Computed values

* adsorbate-free Nb(110) surface, ordered monolayer of the thiol C10H5F17S (R-SH → RS* + ½ H2, R = 1H,1H,2H,2H-perfluorodecyl): BEEF-vdW on rev-vdW-DF2 geometries (remark: this kind of calculation missed its lab check) packing density with the lowest energy per molecule among 2.61, 3.26 and 3.72 3.26 molecules/nm²